cubic BN, F_N defect, +2 charge state, 1 × 10²⁰ defects per cm³, at 300 K within the relaxation time approximation, excluding scattering by free carriers by r2SCAN + T-matrix and Boltzmann transport (remark: this method missed its lab check on dopants that give free carriers; the defect's scattering is probably a little low) → phonon frequency (below which 50% of the heat is carried) 9.6 THz, phonon mean free path (below which 50% of the heat is carried) 190 nm
gaseous GaH2(SiMe3), name: dihydrido(trimethylsilyl)gallium by r2SCAN-D4//ωB97X-D3(BJ) (remark: not checked against measurements) → vertical ionization energy 8.59 eV, adiabatic ionization energy 7.75 eV, vertical electron affinity 0.53 eV, adiabatic electron affinity 0.71 eV, anion vertical detachment energy 1.18 eV